DFT (r2SCAN) gives the (011) surface of RhNi6Zr2 (C2/m) a work function Φ of 4.2 eV.
DFT (r2SCAN) gives Hf9W4S (P63/mmc) an atomic volume of 20 Å3/atom.
r2SCAN+rVV10 gives MnMg2N2 (Ibca) an atomic volume of 12 Å3/atom.
DFT (r2SCAN) predicts that Co3Ni2O8 (C2/m) has a total magnetic moment per atom of 0.0 μ_B/atom.